First-principles data

GeSi6Se12S2 (I-4), gap: HSE06, wavelength: 190, period: 100, width: 30, height: 150 | Meep, on r2SCAN with the gap of HSE06 | WGP extinction ratio at 190 nm: 42.2 dB | transmission of the wire grid at 190 nm: 26 %